First-principles data

Formula, Case, Theory, Remark, Result
low-density a-InGaZnO4 (ρ = 5.53 g/cm³), "O atom (bonded to 2 Ga and 1 Zn; 2.96 Å from the defect) at interstitial H (charge +1; as a hydroxyl; nearest metals Zn at 2.3 Å, Ga at 2.4 Å, Zn at 2.8 Å, Zn at 2.9 Å and Zn at 3.1 Å)", LAK on r2SCAN geometries, such values missed their lab check; a learned potential made the glass, ¹⁷O quadrupole coupling C_Q (eQV_zz/h) 5.22 MHz
amorphous ternary oxide containing indium and zinc in a mole ratio of 1 to 3, "O atom (bonded to 1 In and 3 Zn; 3.86 Å from the defect) at interstitial H (charge +1; as a hydroxyl; nearest metals Zn at 2.5 Å, Zn at 2.5 Å, Zn at 2.6 Å, Zn at 2.6 Å and Zn at 2.6 Å)", r2SCAN meta-GGA, such values missed their lab check; a learned potential made the glass; includes a lasting rearrangement of the glass, ¹⁷O quadrupole coupling C_Q (eQV_zz/h) -2.42 MHz; quadrupole asymmetry parameter η 0.48
amorphous In-Ga-Zn-O (In:Ga:Zn = 4:2:3), "O atom (bonded to 2 In, 1 Ga and 1 Zn; 2.62 Å from the defect) at an O vacancy holding one H (charge -1; as H on metal; the missing O was bonded to 3 In and 1 Zn; nearest metals In at 2.2 Å, In at 2.2 Å, Zn at 2.3 Å, In at 2.3 Å and Ga at 3.2 Å)", HSE06 on r2SCAN geometries, "such values missed their lab check; a learned potential made the glass; it may ionize in a larger cell; metals trap two of the electrons, and in HSE06 such forms are almost never as stable as charge +1", ¹⁷O quadrupole coupling C_Q (eQV_zz/h) 1.51 MHz
amorphous In-Ga-Zn oxide (In:Ga:Zn = 1:4:1), "O atom (neighbours Ga at 1.89 Å (which has 4 O), Ga at 1.91 Å (5 O), Ga at 2.03 Å (4 O); 2.38 Å from the defect) at interstitial H (charge -1; as H on metal; nearest metals Zn at 1.6 Å, Ga at 1.8 Å, Ga at 2.7 Å, Ga at 3.4 Å and Ga at 3.4 Å)", HSE06 on r2SCAN geometries, such values missed their lab check; a learned potential made the glass; usually not the lowest form at this charge, ¹⁷O quadrupole coupling C_Q (eQV_zz/h) 5.94 MHz; quadrupole asymmetry parameter η 0.47
amorphous In-Ga-Zn-O (In:Ga:Zn = 1:3:2), "O atom (bonded to 1 In, 2 Ga and 1 Zn; 2.87 Å from the defect) at an O vacancy (charge +2; the missing O was bonded to 1 In, 1 Ga and 1 Zn; nearest metals In at 2.4 Å, Zn at 2.4 Å, Ga at 3.2 Å, Ga at 3.3 Å and In at 3.4 Å)", r2SCAN meta-GGA, such values missed their lab check; a learned potential made the glass; includes a lasting rearrangement of the glass, ¹⁷O quadrupole coupling C_Q (eQV_zz/h) -3.02 MHz; quadrupole asymmetry parameter η 0.81
amorphous In-Ga-Zn oxide (In:Ga:Zn = 1:1:2), "O atom (bonded to 1 In, 1 Ga and 1 Zn at 1.89 to 2.06 Å), defect-free, quenched sample 6", HSE06 on r2SCAN geometries, such values missed their lab check; a learned potential made the glass, ¹⁷O quadrupole coupling C_Q (eQV_zz/h) 3.75 MHz
amorphous In-Ga-Zn oxide (In:Ga:Zn = 2:1:1), "O atom (bonded to 2 In and 1 Ga; 3.15 Å from the defect) at interstitial H (charge -1; as a hydroxyl; nearest metals Ga at 2.4 Å, In at 2.7 Å, In at 2.7 Å, In at 2.8 Å and In at 2.8 Å)", r2SCAN meta-GGA, "such values missed their lab check; a learned potential made the glass; metals trap two of the electrons, and in HSE06 such forms are almost never as stable as charge +1", ¹⁷O quadrupole coupling C_Q (eQV_zz/h) 4.78 MHz; quadrupole asymmetry parameter η 0.37
amorphous In-Ga oxide (In:Ga = 1:2), "O atom (bonded to 2 In and 1 Ga at 1.86 to 2.17 Å), defect-free, quenched sample 2", r2SCAN with semicore states, such values missed their lab check; a learned potential made the glass, ¹⁷O quadrupole coupling C_Q (eQV_zz/h) -3.68 MHz
amorphous ternary oxide containing indium and zinc in a mole ratio of 1 to 1, "O atom (bonded to 4 Zn at 1.89 to 1.98 Å), defect-free, melt-quenched sample 1", r2SCAN with semicore states, such values missed their lab check; a learned potential made the glass, ¹⁷O quadrupole coupling C_Q (eQV_zz/h) 2.06 MHz